{"formula": "FrKScAgCl6", "sg": "F-43m", "xc": "r2SCAN", "remark": "doubtful: the cell and its end members may not have kept one structure", "Fr2ScAgCl6–K2ScAgCl6 mixing energy (Fm-3m endmembers as reference) [meV per atom]": 2.970}